[rev-vdW-DF2] Sn4Zn4Te3Se5 (space group Cmm2, No. 35), Cmm2-type order, 42% pairs of dissimilar atoms: density of states N(E) averaged over approximately E_F ± 0.4 eV = 0.137 states/eV per atom
[r2SCAN] Sc8Au6CdIn (space group C2/m, No. 12): mean bond length between the Cd site and its 14 nearest neighbours = 3.136 Å
[TM] ZrCrSb (space group Pnma), +1.6% uniaxial strain along [010], other dimensions held: maximum local spin moment = 3.060 Bohr magnetons
[mBEEF] ordered Cd0.5Hg0.5S (space group R3m, No. 160), (10-10)-plane biaxial strain: +0.75%: computed direct band gap = 0.619 eV